Computed values

When Zn4GeSiO8 (I-4) is calculated with PW91 (remark: doubtful: it includes the strain energy of another functional's geometry), the formation energy from the elements is -1.85 eV atom⁻¹. When VPd₂Pb (Fm3̄m, No. 225) is calculated with revPBE (remark: not the ground state; doubtful: it includes the strain energy of another functional's geometry), the formation energy from the elements is -0.03 eV atom⁻¹. We ran RPBE on MgHgO₂ (P3m1, No. 156) and found that its formation energy from the elements is -1.17 eV atom⁻¹. When NbMoCo₆ (P6̄m2, No. 187) is calculated with SevenNet-l3i5 (machine-learned potential), the formation energy from the elements is -0.15 eV atom⁻¹. We ran PBE on NaAuH₂O₂ (Pm, No. 6) (remark: doubtful: it includes the strain energy of another functional's geometry) and found that its formation energy from the elements is -0.64 eV atom⁻¹. We ran PBE on Mo₂Ru₂CP₃ (P3m1, No. 156) and found that its formation energy from the elements is -0.20 eV atom⁻¹. When Hg4SSeTe2 (Pm) is calculated with PBEsol, the formation energy from the elements is -0.13 eV atom⁻¹. When InCuO (Cmme, No. 67) is calculated with revTPSS (remark: doubtful: it includes the strain energy of another functional's geometry), the formation energy from the elements is -0.34 eV atom⁻¹. When LaTaP₂I₂ (R3̄m, No. 166) is calculated with RPBE, the formation energy from the elements is -0.19 eV atom⁻¹. We ran MACE-MPA-0 (machine-learned potential) on Al₃BP₂As₂ (Pmm2, No. 25) and found that its formation energy from the elements is -0.31 eV atom⁻¹. We ran PBE on TiTa₃Co₈ (P4̄m2, No. 115) (remark: doubtful: it includes the strain energy of another functional's geometry) and found that its formation energy from the elements is -0.23 eV atom⁻¹. We ran vdW-DF-cx on Ge₄SSe₂Te (Pm, No. 6) (remark: doubtful: it includes the strain energy of another functional's geometry) and found that its formation energy from the elements is -0.22 eV atom⁻¹. When Li₆S₂HI (C2, No. 5) is calculated with PBEsol, the formation energy from the elements is -1.05 eV atom⁻¹. We ran PBE on Cd₃HgS₂Se₂ (Cm, No. 8) and found that its formation energy from the elements is -0.51 eV atom⁻¹. When Al₂B₃N₅ (R3m, No. 160) is calculated with LAK (remark: doubtful: it includes the strain energy of another functional's geometry), the formation energy from the elements is -1.06 eV atom⁻¹. When LaPb2TaO6 (R3) (R3 order with 59% unlike pairs) is calculated with PBE, the formation energy from the elements is -2.32 eV atom⁻¹. When Zr₃CN₂ (Immm, No. 71) is calculated with PET-OMat-S (machine-learned potential), the formation energy from the elements is -1.56 eV atom⁻¹. We ran r²SCAN+D3(BJ) on Pt₄Se₇Te (Cm, No. 8) and found that its formation energy from the elements is -0.44 eV atom⁻¹. We ran LAK on La₂NiZnSe₆ (R3̄, No. 148) (remark: doubtful: it includes the strain energy of another functional's geometry) and found that its formation energy from the elements is -1.17 eV atom⁻¹. When ZrTiN₂ (P4/mmm, No. 123) is calculated with PBEsol, the formation energy from the elements is -1.88 eV atom⁻¹. When SrYCoO₄ (Cmmm, No. 65) (ordered Amm2 structure with 67% unlike-atom pairs) is calculated with r²SCAN (remark: doubtful: it includes the strain energy of another functional's geometry), the formation energy from the elements is -2.67 eV atom⁻¹. When ThNiPb (P6̄2m, No. 189) is calculated with PBEsol, the formation energy from the elements is -0.37 eV atom⁻¹. When In₇P₃Sb₄ (Imm2, No. 44) is calculated with PBE, the formation energy from the elements is -0.13 eV atom⁻¹. We ran AM05 on Ti₂CN (Pmmm, No. 47) (Pmmm atomic arrangement) (remark: doubtful: it includes the strain energy of another functional's geometry) and found that its formation energy from the elements is -1.37 eV atom⁻¹. We ran r²SCAN on CdMnSSe (R3m) (remark: doubtful: it includes the strain energy of another functional's geometry) and found that its formation energy from the elements is -0.82 eV atom⁻¹. When Pb₆SeS₂Te₃ (P31m, No. 157) is calculated with PET-OMat-S (machine-learned potential), the formation energy from the elements is -0.36 eV atom⁻¹. We ran PBE+D3(BJ) on ZrPtS₂Se₂ (P2/m, No. 10) and found that its formation energy from the elements is -0.87 eV atom⁻¹. We ran PBE on TiSiC₂ (P3m1, No. 156) and found that its formation energy from the elements is -0.19 eV atom⁻¹. When Ti₂Ta₂Si₃Ge (Pmm2, No. 25) is calculated with PET-OMat-S (machine-learned potential), the formation energy from the elements is -0.36 eV atom⁻¹. When Li₂PdBr₄ (lithium tetrabromopalladate) (P4/mmm, No. 123) is calculated with PBEsol, the formation energy from the elements is -1.03 eV atom⁻¹. We ran PBE+U on Na₃Fe₃MnO₈ (R3̄m, No. 166) and found that its formation energy from the elements is -1.85 eV atom⁻¹. We ran PET-OMat-S+D3(BJ) (machine-learned potential) on Mg₅S₂Se₂Te (R3m, No. 160) and found that its formation energy from the elements is -1.22 eV atom⁻¹.